Simulation summary

We ran GGA-PBEsol on the (010) surface plane of Ti<sub>5</sub>Nb [Amm2] (d<sub>slab</sub> = 9.8 Å) and found that its density of states within about 0.2 eV of the Fermi energy is 1.539 states/eV per atom.